First-principles data

CdF₂ (111), top Cd atom (originally bonded to 7 F) carrying 2 Me2amd (the surface has 2 F fewer; Me2amd = N,N'-dimethylacetamidinate), surface unit cell of 1.50 nm²
functional: r²SCAN+rVV10
remark: a state may be metastable
atomic charge of Cd from Bader analysis: 1.42 e
total net charge on the ligands (Bader): -0.97 e
outward displacement of the Cd atom: 0.20 Å
minimum Cd-surface bond length: 2.28 Å
no. of Cd-surface bonds left: 5